Computed values

With optB86b-vdW on r2SCAN geometries, we obtain for Sb on the Nb site in NbSi2 in P6222, No. 180 (remark: not checked against measurements) a defect formation energy of dissolved Sb, chemical potentials fixed by bulk Sb and bulk Nb of 5.56 eV.
With ωB97M-V/SMD//B3LYP-D4 with no outer waters, we obtain for the aqueous conversion of [Ga(C10H13N2O8)(H2O)] (octahedral, singlet, ligand bound by 2 amine N and 3 carboxyl O, protonated at carboxyl O) to [Ga(C10H13N2O8)] (octahedral, singlet, ligand bound by 2 amine N and 4 carboxyl O, protonated at carboxyl O) (balanced by liquid water; ligand, in any protonation state: ethylenediaminetetraacetate) (remark: not checked against measurements) a change in standard Gibbs free energy at 25 °C of -2.0 kJ mol⁻¹.